Calculated properties

Calculations on Zr2NiRhCu2In2 (P-4m2, tetragonal) with r2SCAN meta-GGA yield a formation energy of -0.44 eV per atom.

Calculations on Zr4VFe5 (P4/mmm, tetragonal) with r2SCAN meta-GGA yield a unscreened plasma energy of free electrons of 3.75 eV, a least unscreened plasma energy over polarisations of 2.14 eV, a lowest plasmon of 17.12 eV, a sunlight absorbed by an opaque piece of 41 %, a daylight through a 10 nm film of 22 % and a width of hyperbolic range of 0.00 eV.

With r²SCAN shifted to the HSE06 gap, we obtain for Cs2PoOF4 (Cmcm, orthorhombic) an onset of direct absorption at 1 per μm of 6.42 eV, a calculated onset above band gap of 0.08 eV, an onset of direct absorption at 10 per μm of 6.51 eV, a direct absorption at 589 nm of 0.00 per μm and an efficiency of an ideal solar cell 0.5 μm thick by direct absorption of 0.0 %.

Calculations on Lu(TeO3)F (P2_1/m, monoclinic) with r2SCAN meta-GGA yield an electron effective mass of 1.50 electron masses.

With r2SCAN meta-GGA, we obtain for Sr6In5 (Immm) a states at the Fermi level of 0.47 per eV per atom.

With r2SCAN meta-GGA, we obtain for Cu6GaSn (P-6m2, hexagonal) an electrons per atom (filled shells, Sn 5s) of 1.5, a band centre from the Fermi level (filled shells, Sn 5s) of -8.28 eV, an electrons per atom (filled shells, Sn 5p) of 3.3 and a band centre from the Fermi level (filled shells, Sn 5p) of -4.18 eV.

With r²SCAN+rVV10, we obtain for Cs2TcBr2Cl4 (C2/m) an electron mass (along b) of 7.5 m_e.

With r2SCAN meta-GGA, we obtain for AuAl5S8 (F-43m, cubic) a r2SCAN gap without the coupling of 1.64 eV.